Computed values

[PBEsol on HSE06 geometries] baddeleyite (ZrO2), interstitial H atom complexed with an interstitial H atom (H_i–H_i), charge +1, spin 1/2, about C1 symmetry, nucleus: Zr with 7 O at 2.07 to 2.27 Å, 3.25 Å from the atom with the most spin (remark: hardly checked against measurements for such a metal; this charge is never the stable one; the orbital term is left out, and may be large; the isotropic part lacks core polarization): ⁹¹Zr anisotropic hyperfine coupling constant b (A∥ = a + 2b) = -5.28 MHz